Calculated properties

| Crystal | Space group | Case | Theory | Remark | Result | measured |
|---|---|---|---|---|---|---|
| AgInTe2 | I-42d | temperature: 300 | Boltzmann equation in the hybrid HSE06 | - | average κL at room temperature (HSE06, BTE) 2.36 W m-1 K-1; lowest principal lattice thermal conductivity (LTC) at room temperature from an HSE06 phonon BTE calculation 2.35 W m-1 K-1; HSE06 Boltzmann-transport lattice thermal conductivity anisotropy (highest/lowest direction) at room temperature 1.01; average phonon linewidth-to-frequency ratio at room temperature from the Boltzmann transport equation with HSE06 4.15 % | thermal conductivity = 0.015 W/(cm K) (chalcopyrite) |
| Ca3AlAs3 | Pnma | temperature: 300 | Boltzmann equation in the hybrid HSE06 | - | average κL at room temperature (HSE06, BTE) 2.20 W m-1 K-1; lowest principal lattice thermal conductivity (LTC) at room temperature from an HSE06 phonon BTE calculation 1.45 W m-1 K-1; HSE06 Boltzmann-transport lattice thermal conductivity anisotropy (highest/lowest direction) at room temperature 2.40; average phonon linewidth-to-frequency ratio at room temperature from the Boltzmann transport equation with HSE06 1.41 %; coherence fraction κC/κL at room temperature (HSE06, BTE) 10.47 % | - |
| monoclinic Sb2OSe2 | C2/m | temperature: 300 | Boltzmann equation in the hybrid HSE06+D3 | - | average κL at room temperature (HSE06, BTE) 2.30 W m-1 K-1; lowest principal lattice thermal conductivity (LTC) at room temperature from an HSE06 phonon BTE calculation 1.04 W m-1 K-1; HSE06 Boltzmann-transport lattice thermal conductivity anisotropy (highest/lowest direction) at room temperature 4.46; average phonon linewidth-to-frequency ratio at room temperature from the Boltzmann transport equation with HSE06 4.56 %; coherence fraction κC/κL at room temperature (HSE06, BTE) 8.93 % | - |
| O'3-NaNiO2 | C2/m | temperature: 300 | Boltzmann equation in the hybrid HSE06 | without scattering by spins | average κL at room temperature (HSE06, BTE) 17.53 W m-1 K-1; lowest principal lattice thermal conductivity (LTC) at room temperature from an HSE06 phonon BTE calculation 7.73 W m-1 K-1; HSE06 Boltzmann-transport lattice thermal conductivity anisotropy (highest/lowest direction) at room temperature 4.25 | - |
| wurtsalt ZnZrN2 | - | temperature: 300 | Boltzmann equation in the hybrid HSE06 | - | average κL at room temperature (HSE06, BTE) 9.27 W m-1 K-1; lowest principal lattice thermal conductivity (LTC) at room temperature from an HSE06 phonon BTE calculation 8.87 W m-1 K-1; HSE06 Boltzmann-transport lattice thermal conductivity anisotropy (highest/lowest direction) at room temperature 1.07; average phonon linewidth-to-frequency ratio at room temperature from the Boltzmann transport equation with HSE06 3.00 %; coherence fraction κC/κL at room temperature (HSE06, BTE) 2.00 % | - |
| orthorhombic zinc silicon nitride | Pna2_1 | temperature: 300 | Boltzmann equation in the hybrid HSE06 | - | average κL at room temperature (HSE06, BTE) 54.80 W m-1 K-1; lowest principal lattice thermal conductivity (LTC) at room temperature from an HSE06 phonon BTE calculation 51.24 W m-1 K-1; HSE06 Boltzmann-transport lattice thermal conductivity anisotropy (highest/lowest direction) at room temperature 1.19; average phonon linewidth-to-frequency ratio at room temperature from the Boltzmann transport equation with HSE06 0.73 %; coherence fraction κC/κL at room temperature (HSE06, BTE) 0.41 % | - |
| YBiO3 | R3c | temperature: 300 | Boltzmann equation in the hybrid HSE06 | - | average κL at room temperature (HSE06, BTE) 4.32 W m-1 K-1; lowest principal lattice thermal conductivity (LTC) at room temperature from an HSE06 phonon BTE calculation 3.98 W m-1 K-1; HSE06 Boltzmann-transport lattice thermal conductivity anisotropy (highest/lowest direction) at room temperature 1.13; average phonon linewidth-to-frequency ratio at room temperature from the Boltzmann transport equation with HSE06 2.90 %; coherence fraction κC/κL at room temperature (HSE06, BTE) 6.00 % | - |
| rhombohedral aluminium carbide | R-3m | temperature: 300 | Boltzmann equation in the hybrid HSE06 | - | average κL at room temperature (HSE06, BTE) 29.36 W m-1 K-1; lowest principal lattice thermal conductivity (LTC) at room temperature from an HSE06 phonon BTE calculation 28.85 W m-1 K-1; HSE06 Boltzmann-transport lattice thermal conductivity anisotropy (highest/lowest direction) at room temperature 1.03; average phonon linewidth-to-frequency ratio at room temperature from the Boltzmann transport equation with HSE06 1.20 %; coherence fraction κC/κL at room temperature (HSE06, BTE) 1.00 % | - |
| trigonal magnesium aluminum sulfide (Mg2Al2S5) | P-3m1 | temperature: 300 | Boltzmann equation in the hybrid HSE06+D3 | - | average κL at room temperature (HSE06, BTE) 11.90 W m-1 K-1; lowest principal lattice thermal conductivity (LTC) at room temperature from an HSE06 phonon BTE calculation 2.19 W m-1 K-1; HSE06 Boltzmann-transport lattice thermal conductivity anisotropy (highest/lowest direction) at room temperature 7.63; average phonon linewidth-to-frequency ratio at room temperature from the Boltzmann transport equation with HSE06 1.19 %; coherence fraction κC/κL at room temperature (HSE06, BTE) 1.63 % | - |
| trigonal silver gallium aluminum oxide (Ag2GaAlO4) | P-3m1 | temperature: 300 | Boltzmann equation in the hybrid HSE06 | - | average κL at room temperature (HSE06, BTE) 25.93 W m-1 K-1; lowest principal lattice thermal conductivity (LTC) at room temperature from an HSE06 phonon BTE calculation 25.87 W m-1 K-1; HSE06 Boltzmann-transport lattice thermal conductivity anisotropy (highest/lowest direction) at room temperature 1.01; average phonon linewidth-to-frequency ratio at room temperature from the Boltzmann transport equation with HSE06 1.21 %; coherence fraction κC/κL at room temperature (HSE06, BTE) 1.06 % | - |
| monoclinic Sc2GeTe4 | C2/m | temperature: 300 | Boltzmann equation in the hybrid HSE06 | - | average κL at room temperature (HSE06, BTE) 0.90 W m-1 K-1; lowest principal lattice thermal conductivity (LTC) at room temperature from an HSE06 phonon BTE calculation 0.79 W m-1 K-1; HSE06 Boltzmann-transport lattice thermal conductivity anisotropy (highest/lowest direction) at room temperature 1.33; average phonon linewidth-to-frequency ratio at room temperature from the Boltzmann transport equation with HSE06 6.62 %; coherence fraction κC/κL at room temperature (HSE06, BTE) 21.67 % | - |
| trigonal MgZnSeS | P3m1 | temperature: 300 | Boltzmann equation in the hybrid HSE06 | - | average κL at room temperature (HSE06, BTE) 16.83 W m-1 K-1; lowest principal lattice thermal conductivity (LTC) at room temperature from an HSE06 phonon BTE calculation 13.24 W m-1 K-1; HSE06 Boltzmann-transport lattice thermal conductivity anisotropy (highest/lowest direction) at room temperature 1.41; average phonon linewidth-to-frequency ratio at room temperature from the Boltzmann transport equation with HSE06 1.04 %; coherence fraction κC/κL at room temperature (HSE06, BTE) 0.40 % | - |
| CaSe3O8 | C2/c | temperature: 300 | Boltzmann equation in the hybrid HSE06+D3 | relaxed again to a volume 9% smaller than its try's | average κL at room temperature (HSE06, BTE) 3.63 W m-1 K-1; lowest principal lattice thermal conductivity (LTC) at room temperature from an HSE06 phonon BTE calculation 2.51 W m-1 K-1; HSE06 Boltzmann-transport lattice thermal conductivity anisotropy (highest/lowest direction) at room temperature 2.23; average phonon linewidth-to-frequency ratio at room temperature from the Boltzmann transport equation with HSE06 2.05 %; coherence fraction κC/κL at room temperature (HSE06, BTE) 10.92 % | - |
| monoclinic barium strontium cobalt nitride (BaSrCoN2) | C2/m | temperature: 300 | Boltzmann equation in the hybrid HSE06 | without scattering by spins, k-mesh untested | average κL at room temperature (HSE06, BTE) 3.38 W m-1 K-1; lowest principal lattice thermal conductivity (LTC) at room temperature from an HSE06 phonon BTE calculation 2.55 W m-1 K-1; HSE06 Boltzmann-transport lattice thermal conductivity anisotropy (highest/lowest direction) at room temperature 1.60 | - |
| LaGaTe2 | R-3m | temperature: 300, grain: 20 | Boltzmann equation in the hybrid HSE06 | - | average κL at room temperature (HSE06, BTE) 0.86 W m-1 K-1; lowest principal lattice thermal conductivity (LTC) at room temperature from an HSE06 phonon BTE calculation 0.65 W m-1 K-1; HSE06 Boltzmann-transport lattice thermal conductivity anisotropy (highest/lowest direction) at room temperature 1.50; average phonon linewidth-to-frequency ratio at room temperature from the Boltzmann transport equation with HSE06 5.13 %; coherence fraction κC/κL at room temperature (HSE06, BTE) 9.64 %; orientation-averaged phonon thermal conductivity at room temperature for a crystallite size of 20 nm, calculated with the HSE06 hybrid functional 0.590 W m-1 K-1 | - |
| rhombohedral indium tin telluride (InSnTe) | R-3m | temperature: 300 | Boltzmann equation in the hybrid HSE06+D3 | - | average κL at room temperature (HSE06, BTE) 4.76 W m-1 K-1; lowest principal lattice thermal conductivity (LTC) at room temperature from an HSE06 phonon BTE calculation 1.74 W m-1 K-1; HSE06 Boltzmann-transport lattice thermal conductivity anisotropy (highest/lowest direction) at room temperature 3.61; average phonon linewidth-to-frequency ratio at room temperature from the Boltzmann transport equation with HSE06 1.16 %; coherence fraction κC/κL at room temperature (HSE06, BTE) 0.77 % | - |
| orthorhombic lanthanum aluminum oxide (La3AlO6) | Cmc2_1 | temperature: 300 | Boltzmann equation in the hybrid HSE06 | - | average κL at room temperature (HSE06, BTE) 2.67 W m-1 K-1; lowest principal lattice thermal conductivity (LTC) at room temperature from an HSE06 phonon BTE calculation 1.81 W m-1 K-1; HSE06 Boltzmann-transport lattice thermal conductivity anisotropy (highest/lowest direction) at room temperature 2.05; average phonon linewidth-to-frequency ratio at room temperature from the Boltzmann transport equation with HSE06 2.80 %; coherence fraction κC/κL at room temperature (HSE06, BTE) 15.29 % | - |
| monoclinic Mg6SeS5 | C2/m | temperature: 300 | Boltzmann equation in the hybrid HSE06 | - | average κL at room temperature (HSE06, BTE) 5.82 W m-1 K-1; lowest principal lattice thermal conductivity (LTC) at room temperature from an HSE06 phonon BTE calculation 5.46 W m-1 K-1; HSE06 Boltzmann-transport lattice thermal conductivity anisotropy (highest/lowest direction) at room temperature 1.16; average phonon linewidth-to-frequency ratio at room temperature from the Boltzmann transport equation with HSE06 1.97 % | - |
| orthorhombic zinc tantalum nitride (Zn2TaN3) | Cmc2_1 | temperature: 300 | Boltzmann equation in the hybrid HSE06 | - | average κL at room temperature (HSE06, BTE) 21.86 W m-1 K-1; lowest principal lattice thermal conductivity (LTC) at room temperature from an HSE06 phonon BTE calculation 20.47 W m-1 K-1; HSE06 Boltzmann-transport lattice thermal conductivity anisotropy (highest/lowest direction) at room temperature 1.17; average phonon linewidth-to-frequency ratio at room temperature from the Boltzmann transport equation with HSE06 0.98 %; coherence fraction κC/κL at room temperature (HSE06, BTE) 0.87 % | - |
| tetragonal PrZnSbO | P4/nmm | temperature: 300 | Boltzmann equation in the hybrid HSE06 | - | average κL at room temperature (HSE06, BTE) 3.43 W m-1 K-1; lowest principal lattice thermal conductivity (LTC) at room temperature from an HSE06 phonon BTE calculation 1.87 W m-1 K-1; HSE06 Boltzmann-transport lattice thermal conductivity anisotropy (highest/lowest direction) at room temperature 2.24; average phonon linewidth-to-frequency ratio at room temperature from the Boltzmann transport equation with HSE06 2.50 %; coherence fraction κC/κL at room temperature (HSE06, BTE) 4.00 % | - |
| trigonal potassium palladium carbide (K2PdC2) | P-3m1 | temperature: 300 | Boltzmann equation in the hybrid HSE06 | - | average κL at room temperature (HSE06, BTE) 5.63 W m-1 K-1; lowest principal lattice thermal conductivity (LTC) at room temperature from an HSE06 phonon BTE calculation 1.80 W m-1 K-1; HSE06 Boltzmann-transport lattice thermal conductivity anisotropy (highest/lowest direction) at room temperature 7.38; average phonon linewidth-to-frequency ratio at room temperature from the Boltzmann transport equation with HSE06 3.60 %; coherence fraction κC/κL at room temperature (HSE06, BTE) 4.00 % | - |
| hexagonal Ca3SbBO3 | P6_3/mmc | temperature: 300 | Boltzmann equation in the hybrid HSE06 | - | average κL at room temperature (HSE06, BTE) 2.12 W m-1 K-1; lowest principal lattice thermal conductivity (LTC) at room temperature from an HSE06 phonon BTE calculation 1.98 W m-1 K-1; HSE06 Boltzmann-transport lattice thermal conductivity anisotropy (highest/lowest direction) at room temperature 1.21; average phonon linewidth-to-frequency ratio at room temperature from the Boltzmann transport equation with HSE06 6.31 %; coherence fraction κC/κL at room temperature (HSE06, BTE) 13.65 % | - |
| orthorhombic ordered ZnTe0.8S0.2 | Imm2 | temperature: 300 | Boltzmann equation in the hybrid HSE06 | - | average κL at room temperature (HSE06, BTE) 7.86 W m-1 K-1; lowest principal lattice thermal conductivity (LTC) at room temperature from an HSE06 phonon BTE calculation 7.08 W m-1 K-1; HSE06 Boltzmann-transport lattice thermal conductivity anisotropy (highest/lowest direction) at room temperature 1.21; average phonon linewidth-to-frequency ratio at room temperature from the Boltzmann transport equation with HSE06 1.47 %; coherence fraction κC/κL at room temperature (HSE06, BTE) 1.52 % | - |
| Hg3SeS2 | Cc | temperature: 300 | Boltzmann equation in the hybrid HSE06 | k-mesh untested | average κL at room temperature (HSE06, BTE) 0.71 W m-1 K-1; lowest principal lattice thermal conductivity (LTC) at room temperature from an HSE06 phonon BTE calculation 0.68 W m-1 K-1; HSE06 Boltzmann-transport lattice thermal conductivity anisotropy (highest/lowest direction) at room temperature 1.07 | - |